r²SCAN-D4//ωB97X-D3(BJ) predicts that gaseous SiS (name: silicon monosulfide) (remark: this method's mean absolute error is over its lab check's limit) has a VIE of 10.32 eV.